First-principles data

Task: estimate the r²SCAN+rVV10//rev-vdW-DF2 result for the elementary step HCOOH* → COOH* + H* on F-covered Mo(110) with 10.7 preadsorbed F atoms per nm² (1.12 nm² of surface per periodic cell) (remark: the same calculation in rev-vdW-DF2 missed its lab check on clean surfaces' barriers; the layer has a lower arrangement that the search missed; the barrier may be too high, as the path starts above the reactants' lowest state; the layer rearranges into a higher form than its reference, and a lower one may exist).
Answer: energy of the transition state less that on the clean surface, both relative to the gas 0.29 eV

Q: What does RPBE//rev-vdW-DF2 give for the reaction Ru(cymene)(tmm)* → Ru(cyclo[C(C(CH3)2)CHCHC(CH3)CHCH])(tmm)* + H* on Ru(0001) precovered with 5.0 H per nm² (1.59 nm² cell, cymene: p-cymene, tmm: trimethylenemethane) (remark: the search may have missed a lower arrangement of the layer)?
A: The energy of the transition state less that on the clean surface, both relative to the gas is 0.16 eV.

Task: estimate the optB88-vdW//rev-vdW-DF2 result for the reaction Ir(EtCp)(chd)* → Ir(EtCp)* + chd* on Ir(211) precovered with 1.6 (EtCp) per nm² (1.82 nm² cell, chd: 1,3-cyclohexadiene) (remark: the same calculation in rev-vdW-DF2 missed its lab check on clean surfaces' barriers; it binds differently on the clean surface; the clean surface's value is doubtful).
Answer: energy of the transition state less that on the clean surface, both relative to the gas 1.88 eV

Q: What does RPBE//rev-vdW-DF2 give for the reaction Rh(acac)3* + O* → Rh(CH3C(O)CHC(CH2)O)(acac)2* + OH* on Rh(111) precovered with 5.1 O per nm² (1.57 nm² cell, acac: acetylacetonate) (remark: the clean surface's cell may differ in width)?
A: The energy of the transition state less that on the clean surface, both relative to the gas is 2.08 eV.

Q: What does optB88-vdW//rev-vdW-DF2 give for the elementary step MoCl<sub>5</sub>* → MoCl<sub>4</sub>* + Cl* on the Si termination of tetragonal MoSi<sub>2</sub>(112) at 7.3 nm⁻² H precoverage (1.24 nm² of surface per periodic cell) (remark: the same calculation in rev-vdW-DF2 missed its lab check on clean surfaces' barriers; the surface itself rearranges; the layer rearranges into a higher form than its reference, and a lower one may exist; it binds differently on the clean surface)?
A: The energy of the transition state less that on the clean surface, both relative to the gas is 1.59 eV.